Simulation summary

transition-state theory on optB88-vdW//r2SCAN+rVV10 (no better than guessing on published processes) predicts that the initial uptake of (ethylcyclopentadienyl)(pyrrolyl)ruthenium after the inhibitor aniline (100 Pa; a layer with a one-molecule gap in each cell wherever it stays) on bare Ru(0001) versus methylated amorphous SiO2 (a model of SiOCH), with 2.8 Si-CH3 and 1.4 OH per nm² (precursor at 10 Pa) (remark: r2SCAN+rVV10 missed its lab check on sticking probabilities; first steps on ideal surfaces, not a film's selectivity; one patch of a glass that a learned potential made; the slab may have a lower form; this approach missed its lab check on selectivity; uptake on Ru(0001) may be too high; uptake on SiOCH is rough) has a lg of the substrate-to-substrate uptake rate ratio, Ru(0001) divided by SiOCH, T = 150 °C of 10.0, a lg of the substrate-to-substrate uptake rate ratio, Ru(0001) divided by SiOCH, T = 250 °C of 8.2 and a lg of the substrate-to-substrate uptake rate ratio, Ru(0001) divided by SiOCH, T = 350 °C of 7.0.